Calculations on HF on Si(110) terminated by one H atom per surface Si atom (intact molecule, surface coverage 0.80 nm^-2) with RPBE-D3//r2SCAN+rVV10 (remark: not checked against measurements) yield an adsorption energy (negative if bound) of -0.12 eV.